With r²SCAN+rVV10+SOC, we obtain for tetragonal CuRh$_5$(110) surface in P4/mmm (3.8 Å film) a surface energy of 2.87 J/m2. With SevenNet-l3i5 (machine-learned potential), we obtain for the (001) surface of scheelite-type CaMoO4 in I41/a (5.7 Å film) a surface energy of 0.36 J/m2. With DFT (LDA), we obtain for monoclinic AsN$_2$S$_2$Y$_6$(110) surface in C2/m (5.3 Å film) (remark: doubtful: it includes the strain energy of another functional's geometry) a surface energy of 1.32 J/m2. With DFT (r2SCAN), we obtain for rhombohedral AgCaPdZn(11$\bar{2}$0) surface in R3m (8.8 Å film) a surface energy of 0.98 J/m2. Calculations on tetragonal CuNi$_2$(001) surface in I4$_1$/amd (5.2 Å film) with HISS (remark: doubtful: it includes the strain energy of another functional's geometry) yield a surface energy of 0.65 J/m2. With r²SCAN+SOC, we obtain for the (010) surface of Sc3Rh in Pnma (4.2 Å film) (remark: doubtful: it includes the strain energy of another functional's geometry) a surface energy of 1.31 J/m2. Calculations on orthorhombic Ag$_2$InMg$_8$(010) surface in Imm2 (7.1 Å film) with MACE-MPA-0 (machine-learned potential) yield a surface energy of 0.68 J/m2. With optB88-vdW, we obtain for trigonal AgBi$_2$Pt(10$\bar{1}$0) surface in P$\bar{3}$m1 (7.7 Å film) (remark: doubtful: it includes the strain energy of another functional's geometry) a surface energy of 0.66 J/m2. With r²SCAN-L, we obtain for the (110) surface of Ni5Si2 in Cccm (10.0 Å film) (remark: doubtful: it includes the strain energy of another functional's geometry) a surface energy of 1.76 J/m2. Calculations on tetragonal ordered In$_{0.5}$Al$_{0.5}$S(100) surface in I4/mcm (7.8 Å film) with DFT (LDA) yield a surface energy of 0.30 J/m2. With PET-OMAD-S (machine-learned potential), we obtain for monoclinic AgSr$_2$(010) surface in C2/m (8.6 Å film) a surface energy of 0.45 J/m2. Calculations on monoclinic CaClInO$_2$(100) surface in C2/m (5.4 Å film) with DFT (r2SCAN) yield a surface energy of 0.81 J/m2. Calculations on orthorhombic MoTa$_3$(100) surface in Pmma (6.9 Å film) with EAM (force field) yield a surface energy of 2.07 J/m2. With mBEEF, we obtain for monoclinic Cu$_4$Pd(010) surface in C2/m (3.7 Å film) (remark: doubtful: it includes the strain energy of another functional's geometry) a surface energy of 1.46 J/m2. Calculations on AlB2-type zirconium diboride(10$\bar{1}$1) surface (12.9 Å film) with WC (remark: doubtful: it includes the strain energy of another functional's geometry) yield a surface energy of 3.12 J/m2. With PET-OMAD-S (machine-learned potential), we obtain for the (001) surface of ScRu4Sn6 in I-42m (14.6 Å film) a surface energy of 1.58 J/m2. With DFT-PBEsol, we obtain for the (001) surface of Mg4YAg in Pmma (22.9 Å film) a surface energy of 1.02 J/m2. With r²SCAN+rVV10, we obtain for rhombohedral AcCsS$_2$(11$\bar{2}$0) surface in R$\bar{3}$m (4.4 Å film) a surface energy of 0.60 J/m2. Calculations on hexagonal AlCoTi(10$\bar{1}$0) surface in P$\bar{6}$2m (13.9 Å film) with DFT (r2SCAN) yield a surface energy of 2.23 J/m2. Calculations on orthorhombic Cl$_3$HgTl(010) surface in Pnma (6.4 Å film) with DFT-PBEsol yield a surface energy of 0.11 J/m2. Calculations on the (110) surface of TiNbWAl in F-43m (4.5 Å film) with DFT (LDA) (remark: doubtful: it includes the strain energy of another functional's geometry) yield a surface energy of 2.55 J/m2. With hybrid DFT (HSE06), we obtain for tetragonal CaCo$_4$In$_6$(001) surface in I$\bar{4}$2m (9.5 Å film) (remark: doubtful: it includes the strain energy of another functional's geometry) a surface energy of 1.08 J/m2. Calculations on the (11-20) surface of La2LuScO6 in P3m1 (5.6 Å film) with DFT-PBEsol yield a surface energy of 1.13 J/m2. Calculations on orthorhombic AsScTe(010) surface in Pnma (9.7 Å film) with DFT-PBEsol yield a surface energy of 1.08 J/m2.